Formula	Space group	Method	Calculated band gap E_g [eV]
Ce2RuAl	P63cm, no. 185	r2SCAN meta-GGA	0.00